Relaxed structures from a DFT study of Ti(NMe2)4 adsorbed on bare bixbyite In2O3(111)

They can include metastable forms and reference structures, such as a clean host or a free molecule. Learned potentials proposed many of the starting structures, and made any amorphous part.

A slab (C8H24In48N4O72Ti), relaxed in r2SCAN+rVV10 with the first 40 atoms held:
157
Lattice="14.3236 0 0 -7.1618 12.4046 0 0 0 32" pbc="T T F"
O -0.072 6.263 5
O 1.769 9.211 5
O -1.705 9.331 5
O 3.417 6.011 5.369
O -3.668 6.436 5.37
O 0.243 12.359 5.369
O 10.505 0.03 5.508
O 8.788 2.981 5.468
O 1.933 3.287 5.507
O 5.347 3.3 5.468
O 7.343 6.12 5.468
O 9.039 9.083 5.508
In -0.003 8.268 5.784
In 6.966 1.944 5.857
In 9.152 5.06 5.857
In 5.36 5.396 5.857
In -1.804 5.543 5.966
In 3.259 8.071 5.965
In -1.462 11.191 5.966
In 10.611 2.016 6.104
In 3.6 2.203 6.105
In 1.517 5.307 6.093
In 7.268 8.181 6.105
In -3.327 8.433 6.094
In 1.802 11.065 6.093
In 0.326 2.225 6.333
In -5.4 11.005 6.333
In 5.066 11.575 6.333
O 1.904 0.682 6.372
O 12.775 1.308 6.37
O 6.798 10.41 6.373
O 5.116 0.781 6.595
O 11.085 4.04 6.595
O 5.277 7.579 6.595
O -0.346 4.232 6.854
O 3.665 9.989 6.854
O -3.326 10.585 6.854
O 1.596 7.308 7.069
O -1.633 7.364 7.07
O 0.03 10.133 7.069
O 5.462 5.036 7.943
O 7.212 2.193 7.954
O 8.816 5.158 7.961
O 10.525 1.825 8.236
O 3.468 2.379 8.233
O 7.495 8.205 8.233
O 1.928 4.865 8.366
O -3.903 8.28 8.374
O 1.98 11.655 8.357
O 0.308 1.999 8.473
O -5.599 11.135 8.471
O 5.284 11.684 8.466
In 5.611 7.127 8.74
In 2.041 0.822 8.824
In 5.343 1.285 8.752
In 12.583 1.368 8.818
In 10.528 4.007 8.773
In 6.847 10.215 8.829
In 7.156 4.133 8.96
In -0.007 4.155 8.985
In -3.583 10.325 8.971
In 3.583 10.342 8.963
In 1.732 6.912 9.123
In -2.046 7.414 9.148
In 0.306 10.46 9.106
In 8.714 1.144 9.175
In 3.794 4.281 9.171
In 8.973 6.974 9.2
O 1.881 9.023 9.447
O -0.316 6.259 9.519
O -1.569 9.54 9.464
O -1.938 3.409 9.595
O 5.181 9.031 9.582
O -3.259 12.374 9.584
O 6.825 0.061 9.71
O 3.83 6.447 9.674
O 10.825 5.876 9.803
O 5.512 3.11 9.982
O 8.853 3.206 9.964
O 7.081 6.061 9.976
O 1.616 0.901 10.876
O 12.726 0.962 10.87
O 7.108 10.551 10.884
O 0.303 4.048 11.126
O -3.845 10.085 11.095
O 3.5 10.692 11.084
O 9.027 0.689 11.346
O 3.225 4.222 11.325
O 9.124 7.523 11.317
O 1.637 6.977 11.408
O -1.864 7.576 11.517
In 2.104 9.105 11.579
In -1.762 9.662 11.588
O 0.363 10.257 11.595
In -0.269 6.07 11.717
In 7.041 0.077 11.836
In -1.539 2.969 11.827
In 3.72 6.268 11.794
In -3.843 12.235 11.848
In 5.346 9.616 11.867
In 11.052 0.201 11.954
In 1.789 2.729 11.956
In 10.663 6.173 11.962
In 8.597 9.49 11.975
In 8.923 2.872 12.05
In 5.147 3.206 12.075
In 7.317 6.336 12.071
In 14.312 0.005 12.154
O -1.889 11.576 12.448
O 6.95 2.134 12.484
O 10.885 2.261 12.538
O 8.898 4.945 12.458
O 5.504 5.289 12.485
O 3.811 8.25 12.463
O 3.643 1.832 12.586
O -1.989 4.96 12.596
O 6.891 8.325 12.619
O 0.053 2.01 12.956
O -5.471 11.345 12.953
O 5.373 11.484 12.96
H -3.594 8.884 13.639
H 1.872 4.983 13.838
N 0.075 6.112 13.982
H 1.772 7.369 13.954
H -1.955 8.298 13.971
H 0.404 4.008 14.077
N -3.461 6.815 14.144
H 0.231 8.216 14.152
C 0.893 4.951 14.35
C -3.002 8.2 14.271
C 0.782 7.311 14.425
H 10.18 4.128 14.649
Ti -1.85 5.531 14.642
H 8.911 7.502 14.61
H 9.127 5.758 14.742
H 10.61 2.45 14.877
C 9.615 6.713 14.915
H 13.079 1.907 15.202
C 10.757 3.454 15.289
N -2.16 3.799 15.269
H -3.1 8.563 15.297
H 1.104 4.938 15.428
H 0.937 7.313 15.509
C -1.321 2.78 15.86
H -0.313 3.155 16.035
H 9.809 6.84 15.988
H -1.01 8.266 16.012
H 10.346 3.498 16.309
N -1.641 6.284 16.45
H 12.59 2.457 16.826
C -1.259 7.628 16.854
H -2.07 8.115 17.416
H -2.278 4.548 17.474
H -0.388 7.602 17.525
C -1.934 5.556 17.677
H -1.045 5.497 18.322
H -2.708 6.075 18.261

A slab (C8H24In48N4O72Ti), relaxed in r2SCAN+rVV10 with the first 40 atoms held:
157
Lattice="14.3236 0 0 -7.1618 12.4046 0 0 0 32" pbc="T T F"
O -0.072 6.263 5
O 1.769 9.211 5
O -1.705 9.331 5
O 3.417 6.011 5.369
O -3.668 6.436 5.37
O 0.243 12.359 5.369
O 10.505 0.03 5.508
O 8.788 2.981 5.468
O 1.933 3.287 5.507
O 5.347 3.3 5.468
O 7.343 6.12 5.468
O 9.039 9.083 5.508
In -0.003 8.268 5.784
In 6.966 1.944 5.857
In 9.152 5.06 5.857
In 5.36 5.396 5.857
In -1.804 5.543 5.966
In 3.259 8.071 5.965
In -1.462 11.191 5.966
In 10.611 2.016 6.104
In 3.6 2.203 6.105
In 1.517 5.307 6.093
In 7.268 8.181 6.105
In -3.327 8.433 6.094
In 1.802 11.065 6.093
In 0.326 2.225 6.333
In -5.4 11.005 6.333
In 5.066 11.575 6.333
O 1.904 0.682 6.372
O 12.775 1.308 6.37
O 6.798 10.41 6.373
O 5.116 0.781 6.595
O 11.085 4.04 6.595
O 5.277 7.579 6.595
O -0.346 4.232 6.854
O 3.665 9.989 6.854
O -3.326 10.585 6.854
O 1.596 7.308 7.069
O -1.633 7.364 7.07
O 0.03 10.133 7.069
O 8.782 5.156 7.935
O 7.217 2.17 7.968
O 5.45 5.062 7.951
O 10.52 1.802 8.228
O 3.471 2.366 8.236
O 7.486 8.212 8.232
O 1.941 4.861 8.349
O -3.903 8.307 8.371
O 1.953 11.641 8.372
O 0.313 1.975 8.466
O -5.581 11.134 8.476
O 5.273 11.678 8.472
In 10.53 3.976 8.732
In 2.054 0.817 8.826
In 5.365 1.28 8.778
In 12.582 1.359 8.831
In 5.599 7.131 8.753
In 6.85 10.224 8.826
In 0.008 4.118 8.961
In 7.159 4.137 8.958
In -3.552 10.333 8.99
In 3.56 10.338 8.98
In 1.736 6.916 9.111
In -2.038 7.435 9.12
In 0.273 10.478 9.133
In 8.717 1.143 9.204
In 3.787 4.284 9.166
In 8.971 6.977 9.163
O -0.282 6.248 9.437
O 1.837 9.01 9.506
O -1.562 9.548 9.549
O -1.93 3.395 9.576
O 5.175 9.036 9.583
O -3.231 12.375 9.612
O 10.821 5.856 9.658
O 3.791 6.465 9.708
O 6.828 0.064 9.834
O 5.494 3.14 9.943
O 8.877 3.248 9.956
O 7.094 6.073 9.978
O 1.648 0.898 10.88
O 12.744 0.962 10.885
O 7.134 10.549 10.876
O 0.358 4.009 11.079
O -3.796 10.13 11.132
O 3.481 10.683 11.101
O 9.115 0.741 11.294
O 9.206 7.507 11.305
O 3.242 4.232 11.352
O -1.939 7.459 11.36
In -0.328 6.005 11.572
O 1.534 6.952 11.597
In 2.066 9.104 11.636
In -1.789 9.548 11.735
In 10.729 6.043 11.779
In 3.696 6.271 11.836
O 0.312 10.219 11.753
In -3.813 12.238 11.85
In -1.504 2.953 11.861
In 5.352 9.611 11.852
In 7.161 0.125 11.986
In 11.071 0.204 11.978
In 1.821 2.719 11.97
In 9.005 2.912 12.045
In 5.181 3.264 12.036
In 8.633 9.49 11.961
In 7.364 6.348 12.069
In 0.007 0.003 12.159
O 6.999 2.282 12.338
O -1.927 4.958 12.443
O 8.992 5.002 12.476
O 5.526 5.338 12.476
O 3.802 8.252 12.457
O 3.713 1.827 12.559
O 10.924 2.271 12.61
O 6.928 8.334 12.587
O -1.859 11.589 12.756
O 0.1 2.004 12.961
O -5.453 11.358 12.957
O 5.396 11.464 12.951
H -4.047 8.35 13.726
H 2.127 11.114 13.77
N -2.067 9.093 13.918
H -0.581 7.583 13.968
H -3.942 10.112 14.039
H -2.232 6.981 14.053
H 1.034 8.827 14.118
H 9.666 0.413 14.162
N 0.446 12.336 14.158
C -3.491 9.144 14.265
C -1.572 7.797 14.371
C 1.836 11.968 14.388
H 4.267 0.867 14.577
Ti -1.131 10.917 14.553
H 6.324 1.498 14.789
H 8.03 1.922 14.785
C 7.321 1.109 14.988
C 1.129 8.997 15.195
H -3.648 8.937 15.33
H 2.918 0.087 15.396
H 2.148 9.36 15.384
H 2.032 11.702 15.432
C 3.973 0.374 15.504
H -1.501 7.758 15.466
H 1.037 8.018 15.687
N 0.128 9.932 15.66
N -2.369 11.611 15.78
H 7.401 0.857 16.055
H 4.049 1.101 16.325
H -3.887 10.713 16.92
C -2.81 10.916 16.973
H -2.288 9.967 17.096
C 0.366 10.254 17.055
H 1.41 10.557 17.22
H -0.272 11.07 17.39
H 0.182 9.384 17.703
H -2.633 11.525 17.87

A slab (C8H24In48N4O72Ti), relaxed in r2SCAN+rVV10 with the first 40 atoms held:
157
Lattice="14.3236 0 0 -7.1618 12.4046 0 0 0 32" pbc="T T F"
O -0.072 6.263 5
O 1.769 9.211 5
O -1.705 9.331 5
O 3.417 6.011 5.369
O -3.668 6.436 5.37
O 0.243 12.359 5.369
O 10.505 0.03 5.508
O 8.788 2.981 5.468
O 1.933 3.287 5.507
O 5.347 3.3 5.468
O 7.343 6.12 5.468
O 9.039 9.083 5.508
In -0.003 8.268 5.784
In 6.966 1.944 5.857
In 9.152 5.06 5.857
In 5.36 5.396 5.857
In -1.804 5.543 5.966
In 3.259 8.071 5.965
In -1.462 11.191 5.966
In 10.611 2.016 6.104
In 3.6 2.203 6.105
In 1.517 5.307 6.093
In 7.268 8.181 6.105
In -3.327 8.433 6.094
In 1.802 11.065 6.093
In 0.326 2.225 6.333
In -5.4 11.005 6.333
In 5.066 11.575 6.333
O 1.904 0.682 6.372
O 12.775 1.308 6.37
O 6.798 10.41 6.373
O 5.116 0.781 6.595
O 11.085 4.04 6.595
O 5.277 7.579 6.595
O -0.346 4.232 6.854
O 3.665 9.989 6.854
O -3.326 10.585 6.854
O 1.596 7.308 7.069
O -1.633 7.364 7.07
O 0.03 10.133 7.069
O 5.462 5.028 7.935
O 7.209 2.189 7.951
O 8.83 5.165 7.968
O 10.533 1.823 8.235
O 3.464 2.377 8.232
O 7.498 8.21 8.229
O 1.976 11.655 8.35
O 1.914 4.87 8.372
O -3.901 8.277 8.372
O 0.305 2.004 8.476
O -5.593 11.133 8.472
O 5.289 11.689 8.466
In 5.61 7.132 8.732
In 2.039 0.821 8.827
In 5.343 1.283 8.753
In 12.583 1.371 8.827
In 10.528 4.006 8.778
In 6.851 10.217 8.831
In 7.156 4.131 8.957
In -0.015 4.162 8.99
In -3.576 10.32 8.98
In 3.586 10.352 8.961
In 1.737 6.922 9.12
In -2.054 7.402 9.133
In 0.299 10.45 9.111
In 8.715 1.137 9.166
In 3.791 4.28 9.163
In 8.97 6.978 9.204
O 1.887 9.036 9.438
O -0.331 6.278 9.549
O -1.565 9.492 9.506
O -1.945 3.419 9.612
O 5.182 9.036 9.576
O -3.256 12.369 9.584
O 6.824 0.05 9.708
O 3.836 6.443 9.657
O 10.849 5.881 9.833
O 8.852 3.187 9.942
O 5.512 3.107 9.978
O 7.068 6.064 9.956
O 1.616 0.905 10.877
O 12.718 0.979 10.881
O 7.113 10.556 10.885
O 0.282 4.054 11.133
O -3.836 10.079 11.101
O 3.505 10.709 11.079
O 3.215 4.218 11.305
O 9.119 7.524 11.295
O 9.032 0.691 11.351
O 1.665 6.995 11.36
In 2.12 9.117 11.573
In -1.761 9.642 11.636
O 0.368 10.256 11.597
In -0.222 6.083 11.734
O -1.852 7.567 11.748
In 7.039 0.065 11.836
In 3.72 6.269 11.779
In -1.535 2.985 11.85
In 5.352 9.626 11.86
In -3.842 12.234 11.852
In 11.053 0.217 11.969
In 1.784 2.732 11.962
In 8.9 2.855 12.034
In 10.63 6.14 11.986
In 7.295 6.343 12.045
In 8.607 9.486 11.977
In 5.139 3.203 12.069
In 14.313 0.005 12.159
O 8.842 4.92 12.338
O 3.827 8.256 12.443
O 6.933 2.116 12.476
O 5.49 5.286 12.475
O -1.891 11.571 12.458
O 3.637 1.833 12.588
O 10.878 2.301 12.555
O 6.889 8.326 12.61
O -1.952 4.999 12.754
O 0.048 2.005 12.959
O -5.47 11.347 12.951
O 5.371 11.49 12.961
H 1.953 4.758 13.714
H -3.517 8.694 13.782
N 0.306 6.083 13.918
H 0.386 3.951 14.044
H 2.205 7.022 14.039
H 0.84 8.132 13.965
N -3.747 6.625 14.158
H 9.138 8.172 14.159
H -1.05 8.886 14.186
C 0.991 4.833 14.262
C 1.168 7.172 14.365
C -4.118 8.014 14.392
H 11.403 3.256 14.561
Ti -1.736 5.954 14.561
H 9.852 4.732 14.783
H 8.64 6.006 14.787
C 9.698 5.79 14.987
H 1.259 4.806 15.325
C -1.222 8.857 15.266
H 12.748 2.454 15.362
H -3.993 8.309 15.439
C 11.983 3.232 15.483
H 1.174 7.252 15.46
H -2.042 9.553 15.487
N -1.523 7.512 15.707
H -0.318 9.256 15.75
N -1.72 4.516 15.765
H 9.88 5.98 16.054
H 11.318 2.937 16.308
H -0.167 3.627 16.864
C -0.882 4.455 16.946
H -0.321 5.381 17.083
C -1.921 7.53 17.102
H -2.72 8.265 17.278
H -2.29 6.557 17.423
H -1.486 4.282 17.847
H -1.081 7.812 17.755

A slab (C8H24In48N4O72Ti), relaxed in r2SCAN+rVV10 with the first 40 atoms held:
157
Lattice="14.3236 0 0 -7.1618 12.4046 0 0 0 32" pbc="T T F"
O -0.072 6.263 5
O 1.769 9.211 5
O -1.705 9.331 5
O 3.417 6.011 5.369
O -3.668 6.436 5.37
O 0.243 12.359 5.369
O 10.505 0.03 5.508
O 8.788 2.981 5.468
O 1.933 3.287 5.507
O 5.347 3.3 5.468
O 7.343 6.12 5.468
O 9.039 9.083 5.508
In -0.003 8.268 5.784
In 6.966 1.944 5.857
In 9.152 5.06 5.857
In 5.36 5.396 5.857
In -1.804 5.543 5.966
In 3.259 8.071 5.965
In -1.462 11.191 5.966
In 10.611 2.016 6.104
In 3.6 2.203 6.105
In 1.517 5.307 6.093
In 7.268 8.181 6.105
In -3.327 8.433 6.094
In 1.802 11.065 6.093
In 0.326 2.225 6.333
In -5.4 11.005 6.333
In 5.066 11.575 6.333
O 1.904 0.682 6.372
O 12.775 1.308 6.37
O 6.798 10.41 6.373
O 5.116 0.781 6.595
O 11.085 4.04 6.595
O 5.277 7.579 6.595
O -0.346 4.232 6.854
O 3.665 9.989 6.854
O -3.326 10.585 6.854
O 1.596 7.308 7.069
O -1.633 7.364 7.07
O 0.03 10.133 7.069
O 7.219 2.208 7.949
O 5.459 5.042 7.948
O 8.791 5.147 7.946
O 10.525 1.81 8.23
O 3.466 2.38 8.232
O 7.487 8.21 8.231
O 1.927 4.864 8.366
O -3.908 8.302 8.369
O 1.976 11.64 8.366
O 0.311 1.993 8.474
O -5.592 11.134 8.475
O 5.278 11.679 8.472
In 5.341 1.293 8.741
In 10.527 3.977 8.737
In 5.608 7.128 8.739
In 2.039 0.82 8.828
In 12.589 1.358 8.828
In 6.851 10.224 8.827
In 7.158 4.133 8.965
In -0.007 4.151 8.986
In -3.561 10.331 8.99
In 3.569 10.331 8.975
In 1.722 6.916 9.127
In -2.027 7.448 9.137
In 0.292 10.441 9.13
In 8.716 1.143 9.164
In 3.79 4.28 9.166
In 8.972 6.978 9.159
O -0.31 6.254 9.501
O 1.89 9.008 9.478
O -1.584 9.547 9.52
O -1.936 3.389 9.585
O 5.187 9.035 9.585
O -3.262 12.382 9.585
O 6.827 0.08 9.668
O 10.831 5.868 9.653
O 3.817 6.452 9.667
O 5.512 3.111 9.981
O 8.868 3.217 9.979
O 7.096 6.07 9.976
O 1.619 0.903 10.887
O 12.727 0.952 10.887
O 7.127 10.551 10.885
O 0.336 4.045 11.127
O -3.831 10.088 11.13
O 3.489 10.68 11.112
O 9.041 0.695 11.328
O 3.24 4.226 11.329
O 9.191 7.484 11.32
O 1.586 6.978 11.462
O -1.918 7.528 11.454
O 0.333 10.273 11.514
In 2.073 9.11 11.637
In -0.305 6.055 11.697
In -1.776 9.629 11.722
In 7.041 0.11 11.776
In -1.535 2.958 11.837
In 10.703 6.037 11.759
In 3.731 6.257 11.775
In 5.359 9.601 11.836
In -3.837 12.252 11.838
In 11.058 0.192 11.973
In 1.792 2.73 11.973
In 8.622 9.486 11.967
In 8.958 2.869 12.074
In 5.16 3.211 12.075
In 7.356 6.328 12.069
In 14.319 0 12.179
O -1.99 4.955 12.415
O 3.832 8.223 12.431
O -1.877 11.651 12.41
O 6.974 2.157 12.482
O 8.966 4.966 12.478
O 5.532 5.292 12.48
O 3.646 1.85 12.605
O 10.893 2.237 12.604
O 6.927 8.319 12.596
O 0.057 2.013 12.97
O -5.455 11.344 12.969
O 5.379 11.45 12.969
H -3.709 8.082 13.644
H 2.01 5.246 13.835
H 1.667 11.49 13.754
H -2.386 6.939 13.94
H 2.283 6.993 13.937
H -0.014 11.029 14.065
N 0.27 6.388 14.244
N -1.859 8.988 14.166
C -2.824 7.885 14.269
H -0.127 4.308 14.387
C 1.716 6.166 14.366
H 3.48 9.986 14.383
C 1.009 10.921 14.429
N 1.414 9.518 14.47
H -3.407 10.411 14.474
Ti -0.059 8.294 14.726
H -1.483 5.325 14.82
H -1.801 11.016 14.818
C -0.401 5.246 14.887
C -2.432 10.135 14.896
C 2.773 9.429 15.009
H 3.125 8.403 15.059
H -3.188 7.771 15.297
H 2.01 6.032 15.416
H 1.085 11.39 15.419
H -0.093 5.165 15.937
H -2.575 9.876 15.952
H 2.813 9.869 16.014
H -1.665 6.764 16.593
N -0.23 8.319 16.611
H 1.067 9.914 17.059
C -1.186 7.457 17.284
C 0.386 9.228 17.555
H -1.971 8.048 17.773
H -0.69 6.859 18.06
H -0.377 9.821 18.076
H 0.951 8.677 18.318

A slab (C8H24In48N4O72Ti), relaxed in r2SCAN+rVV10 with the first 40 atoms held:
157
Lattice="14.3236 0 0 -7.1618 12.4046 0 0 0 32" pbc="T T F"
O -0.072 6.263 5
O 1.769 9.211 5
O -1.705 9.331 5
O 3.417 6.011 5.369
O -3.668 6.436 5.37
O 0.243 12.359 5.369
O 10.505 0.03 5.508
O 8.788 2.981 5.468
O 1.933 3.287 5.507
O 5.347 3.3 5.468
O 7.343 6.12 5.468
O 9.039 9.083 5.508
In -0.003 8.268 5.784
In 6.966 1.944 5.857
In 9.152 5.06 5.857
In 5.36 5.396 5.857
In -1.804 5.543 5.966
In 3.259 8.071 5.965
In -1.462 11.191 5.966
In 10.611 2.016 6.104
In 3.6 2.203 6.105
In 1.517 5.307 6.093
In 7.268 8.181 6.105
In -3.327 8.433 6.094
In 1.802 11.065 6.093
In 0.326 2.225 6.333
In -5.4 11.005 6.333
In 5.066 11.575 6.333
O 1.904 0.682 6.372
O 12.775 1.308 6.37
O 6.798 10.41 6.373
O 5.116 0.781 6.595
O 11.085 4.04 6.595
O 5.277 7.579 6.595
O -0.346 4.232 6.854
O 3.665 9.989 6.854
O -3.326 10.585 6.854
O 1.596 7.308 7.069
O -1.633 7.364 7.07
O 0.03 10.133 7.069
O 7.219 2.195 7.958
O 5.446 5.05 7.958
O 8.803 5.153 7.958
O 10.519 1.81 8.234
O 3.471 2.384 8.239
O 7.487 8.207 8.242
O 1.931 4.867 8.373
O -3.917 8.299 8.383
O 1.979 11.642 8.374
O 0.313 1.991 8.474
O -5.596 11.146 8.475
O 5.304 11.667 8.482
In 5.35 1.289 8.746
In 10.527 3.985 8.748
In 2.046 0.829 8.812
In 12.583 1.36 8.808
In 5.602 7.129 8.752
In 6.882 10.216 8.889
In -0.007 4.14 8.969
In 7.158 4.133 8.963
In -3.602 10.331 8.985
In 3.585 10.335 8.971
In 1.739 6.911 9.114
In -2.051 7.441 9.118
In 0.304 10.455 9.112
In 8.714 1.144 9.184
In 3.792 4.286 9.187
In 8.965 6.974 9.191
O -0.308 6.28 9.48
O 1.873 8.996 9.487
O -1.585 9.548 9.482
O -1.935 3.397 9.581
O 5.202 9.04 9.611
O -3.255 12.378 9.58
O 6.824 0.062 9.715
O 10.854 5.871 9.703
O 3.802 6.467 9.72
O 5.515 3.111 9.984
O 8.863 3.215 9.988
O 7.084 6.057 9.985
O 1.623 0.873 10.884
O 12.723 0.96 10.861
O 7.228 10.502 10.97
O 0.332 4.031 11.094
O -3.875 10.134 11.142
O 3.491 10.678 11.091
O 9.036 0.692 11.345
O 3.23 4.226 11.345
O 9.19 7.445 11.331
O -1.916 7.582 11.541
In -0.334 6.046 11.611
O 1.541 6.959 11.594
In 2.085 9.099 11.62
In -1.774 9.668 11.606
O 0.349 10.263 11.598
In 7.051 0.083 11.839
In -1.533 2.966 11.843
In 10.709 6.043 11.828
In 3.701 6.256 11.848
In 5.367 9.584 11.836
In -3.821 12.26 11.804
In 11.048 0.198 11.947
In 1.789 2.729 11.961
In 14.302 0.006 12.113
In 8.953 2.863 12.087
In 5.174 3.215 12.074
In 7.345 6.296 12.079
In 8.69 9.389 12.164
O 6.968 2.136 12.503
O 8.965 4.947 12.498
O -1.938 4.984 12.453
O 5.516 5.279 12.503
O 3.806 8.245 12.463
O -1.888 11.596 12.454
O 3.663 1.835 12.558
O 10.903 2.248 12.581
O 6.87 8.266 12.603
O 0.061 1.997 12.947
O 5.382 11.47 12.914
O -5.463 11.453 13.114
H -2.858 8.379 13.705
H -2.953 10.141 13.978
H 9.478 6.986 14.349
N -4.783 9.109 14.267
C -3.323 9.166 14.323
H 4.742 1.033 14.586
H 6.728 9.437 14.64
H 2.727 2.078 14.696
H 8.023 7.803 14.933
C 9.111 7.865 14.905
H 5.417 10.577 14.888
H 1.246 1.226 15.113
Ti -5.28 11.015 15.111
H -2.959 9.013 15.347
H -2.152 11.832 15.264
N 3.036 0.135 15.393
C 4.456 0.356 15.407
C 2.288 1.37 15.415
C 6.311 10.15 15.358
N 7.251 11.199 15.683
H 9.503 7.788 15.925
H 13.095 0.386 16.067
H 6.01 9.591 16.258
H 4.784 0.814 16.353
H 2.302 1.841 16.409
C 6.691 12.18 16.579
N -4.728 10.219 16.921
H 0.3 0.438 16.971
H -2.726 10.862 16.965
H 7.758 9.257 17.276
H 6.204 11.687 17.433
C -3.461 10.363 17.588
C 8.687 9.504 17.782
H -3.048 9.386 17.891
H 9.132 8.568 18.157
H -3.565 10.95 18.516
H 8.438 10.102 18.676
